InGa5As6 (space group R3) | DFT (r2SCAN) | formation energy: -0.43 eV per atom
MnGe2I6 (space group C2/m) | r2SCAN+rVV10 | formation energy: -0.75 eV per atom
tetragonal Sr₂CaAl (space group P4/mmm, No. 123) | r2SCAN+SOC | formation energy: -0.07 eV per atom
cubic TiRh₂Zn (space group Fm-3m, No. 225) | DFT (r2SCAN) | formation energy: -0.86 eV per atom
CdGa4Bi4Te (space group R3m) | BEEF-vdW (remark: doubtful: it includes the strain energy of another functional's geometry) | formation energy: -0.06 eV per atom
rhombohedral RbNaLiSb (space group R3m, No. 160) | DFT-PBEsol | formation energy: -0.44 eV per atom
orthorhombic LuTi₂Al₂Ga₂ (space group Imm2, No. 44) | hybrid DFT (HSE06) | formation energy: -0.52 eV per atom
orthorhombic CaNiGa₂ (space group Cmcm, No. 63) | DFT (r2SCAN) | formation energy: -0.53 eV per atom
monoclinic BaSr₂Cd₂O₅ (space group C2/m, No. 12) | DFT (LDA) | formation energy: -2.50 eV per atom
monoclinic NiCu₃Ag (space group Cm, No. 8) | DFT (r2SCAN) | formation energy: 0.13 eV per atom
tetragonal SrTiNiAs₂ (space group I-4m2, No. 119) | PET-OMat-S (machine-learned potential) | formation energy: -0.87 eV per atom
Ta2SiC (space group P63/mmc) | OFR2 | formation energy: -0.57 eV per atom
tetragonal In₂AsSb (space group I-42d, No. 122) | DFT (r2SCAN) | formation energy: -0.31 eV per atom
CaNiCu2 (space group R3m) | hybrid DFT (HSE06) | formation energy: -0.04 eV per atom
tetragonal Ba₂CuAgN (space group P4/mmm, No. 123) | DFT-PBEsol | formation energy: -0.28 eV per atom
tetragonal CuSc₄AlTe₈ (space group P-42m, No. 111) | PET-OMat-S (machine-learned potential) | formation energy: -0.74 eV per atom